DFT results

1. CaPd2Si2 (No. 139): SevenNet-0 (machine-learned potential) volume 17.7 Å^3/atom
2. RuCo2NiSi8 (No. 10), -1.2% isotropic strain within the (100) plane: GFN1-xTB (tight binding) volume 14.5 Å^3/atom
3. tetragonal perovskite SRO (No. 140), +1.5% isotropic strain within the (001) plane: DFT-PBEsol D(E) averaged from about 0.2 eV below to about 0.2 eV above EF 0.646 states/eV per atom, spin polarization near the Fermi level -18.17 %, maximum local spin moment 0.981 Bohr magnetons, E_strain 4.929 meV/atom, half-trace of the in-plane stress tensor (compression negative) 4.081 GPa; vs lab value: unstrained SrRuO3 (perovskite, Pnma): ordered moment = 1.4 μB (for Ru, neutron diffraction)
4. GeSc2Se2Te2 (I-4m2), -1% biaxial strain in the (001) plane: DFT-PBEsol volume 24.6 Å^3/atom
5. Ca2Ru2N3F3 (No. 42): AM05 D(E) averaged from about 0.2 eV below to about 0.2 eV above EF 0.189 states/eV per atom
6. A15 niobium-tin, under 6 GPa: DFT-PBEsol computed band gap 0.00 eV; vs lab value: Nb3Sn (A15, Pm-3n) at ambient pressure: band gap = 0 eV (a metal, no gap)
7. BO2N, sheet, ΔL/L0 = +1% along the in-plane direction orthogonal to a shortest lattice vector, other dimensions clamped: rev-vdW-DF2 (remark: without LO-TO splitting) highest phonon wavenumber at q = 0 (without LO–TO splitting) 1284 cm⁻¹
8. melilite-type Ba2MgGe2O7: DFT-PBEsol hole effective mass (harmonic mean over directions) 6.425 m0